Simulation summary

1. monoclinic Mo₂Ta₅ in C2/m: r2SCAN meta-GGA real dielectric function ε_1(633 nm) -0.46, imaginary part of the dielectric function at 633 nm 20
2. monoclinic C₄H₄BrN₂O₃Rb in P2₁/c: r2SCAN+rVV10 hole effective mass at 4° from the a* axis 9.2 m₀, b-axis hole effective mass 21 m₀
3. tetragonal Al₂Ir₂NiCoV₂ in P4̄m2: r2SCAN meta-GGA volume 13.0 A^3/atom
4. rhombohedral UY₃Tl₄Te₈ in R3̄m: r2SCAN+rVV10 shifted to the HSE06 gap calculated absorption threshold measured from the band-gap energy 0.00 eV, direct absorption onset at α = 10 μm⁻¹ 3.07 eV, linear absorption coefficient (direct transitions, 589 nm) 1.8 per μm, ideal solar cell efficiency η (thickness L = 0.5 μm, direct absorption) 29.0 %
5. trigonal PtFr₂F₆ in P3̄m1: r2SCAN meta-GGA closest Pt–F contact distance 1.95 Å, closest Fr–F contact distance 3.22 Å
6. triclinic C₂₀H₃₂Ag₂N₆O₆P₂ in P1̄: r2SCAN + SOC VB spin splitting 0.00 meV, valence-band spin-splitting constant 0.00 eV Å, conduction-band spin splitting Δ_c 0.00 meV, spin-splitting parameter α of the conduction band 0.00 eV Å
7. rhombohedral SnZnAu₄Mg₂ in R3̄m: r2SCAN meta-GGA occupation n_5d per Au atom 9.8, barycentre of the filled part of the Au 5d band referenced to the Fermi energy -5.10 eV, occupation n_3d per Zn atom 10, barycentre of the filled part of the Zn 3d band referenced to the Fermi energy -7.82 eV, occupation n_5s per Sn atom 1.7, barycentre of the filled part of the Sn 5s band referenced to the Fermi energy -7.52 eV
8. CuIn2Se3I in Cm: r2SCAN + SOC r2SCAN gap with SOC 0.53 eV
9. Zr2IrZn6 in P-3m1: r2SCAN meta-GGA electronic density of states at the Fermi level N(E_F) 0.39 per eV per atom
10. tetragonal UCs₄O₅ in I4/m: r2SCAN meta-GGA occupation n_5p per Cs atom 5.9, normalized first moment of the occupied Cs 5p projected density of states about the VBM -7.91 eV, occupation n_6d per U atom 1.8, normalized first moment of the occupied U 6d projected density of states about the VBM -2.58 eV, occupation n_5f per U atom 2.5, normalized first moment of the occupied U 5f projected density of states about the VBM -1.51 eV
11. Sm2Rh3Ge in R-3m: r2SCAN meta-GGA Bader partial charge averaged over Sm sites 1.42 e, Bader partial charge averaged over Rh sites -0.89 e, Bader partial charge averaged over Ge sites -0.17 e
12. orthorhombic C₅H₈LiNO₄ in P2₁2₁2₁: r2SCAN+rVV10 m_e* 6.20 m₀
13. cubic DyNaRb₂Cl₆ in Fm3̄m: HSE06 hybrid DFT (remark: 4f levels left out) calculated direct gap E_g^dir 6.50 eV
14. monoclinic C₁₂H₇N₂O₇Pr in Cc: r2SCAN+rVV10 Pugh's ductility index (B/G) 2.47, longitudinal sound velocity 4.71 km/s, transverse acoustic velocity 2.41 km/s, average acoustic velocity 2.70 km/s, Debye temp. 373 K, κ_L,min 1.1 W/m-K
15. monoclinic Sn₂In₂Ba₂As in C2/m: r2SCAN meta-GGA real dielectric function ε_1(633 nm) 2.8, imaginary part of the dielectric function at 633 nm 17
16. hexagonal TiZrAsP in P6₃mc: r2SCAN meta-GGA imaginary part of the dielectric constant due to interband transitions at 0.5 eV 50, imaginary part of the dielectric constant due to interband transitions at 0.75 eV 42, imaginary part of the dielectric constant due to interband transitions at 1 eV 34, imaginary part of the dielectric constant due to interband transitions at 1.25 eV 27, imaginary part of the dielectric constant due to interband transitions at 1.5 eV 22, imaginary part of the dielectric constant due to interband transitions at 2 eV 19